formula  case  functional  remark  singlet–triplet splitting ΔEST (singlet minus triplet, no ZPE) [eV]
gaseous Co(allyl)  name: (allyl)cobalt  ωB97M-V//ωB97X-D3(BJ)  the singlet is spin-contaminated, so the true gap is probably about twice this  0.49
gaseous Zr(OH)⁺  triplet, cation of: hydroxozirconium  PBE0-D3(BJ)//ωB97X-D3(BJ)  the singlet is spin-contaminated, so the true gap is probably about twice this  0.24
gaseous TaI2⁻  triplet, anion of: tantalum diiodide  B2GP-PLYP-D3(BJ)//ωB97X-D3(BJ)  the singlet is spin-contaminated, so the true gap is probably about twice this; a ground state's spin is unsure  0.27
gaseous NbCl3  name: niobium trichloride  PBE0-D3(BJ)//ωB97X-D3(BJ)  the singlet is spin-contaminated, so the true gap may differ much  0.23
gaseous V(NH2)3  name: triamidovanadium  B2GP-PLYP-D3(BJ)//ωB97X-D3(BJ)  the singlet is spin-contaminated, so the true gap is probably about twice this  0.43
gaseous ReF6⁻  triplet, anion of: rhenium hexafluoride  PBE0-D3(BJ)//ωB97X-D3(BJ)  the singlet is spin-contaminated, so the true gap is probably about twice this  0.39
gaseous TiCpMe  name: (cyclopentadienyl)(methyl)titanium  B2GP-PLYP-D3(BJ)//ωB97X-D3(BJ)  the singlet is spin-contaminated, so the true gap is probably about twice this  0.35
gaseous WF3Cl2⁻  triplet, anion of: dichlorotrifluorotungsten  B2GP-PLYP-D3(BJ)//ωB97X-D3(BJ)  the singlet is spin-contaminated, so the true gap is probably about twice this  0.38